A 2D sheet of PtZrS4 (uniaxial ΔL/L_0 = -2% along the in-plane direction orthogonal to a shortest lattice vector) was studied in DFT-PBEsol, where its energy relative to the unstrained cell equals 2.451 meV/atom and its uniaxial stress, positive in tension equals -1.089 N/m.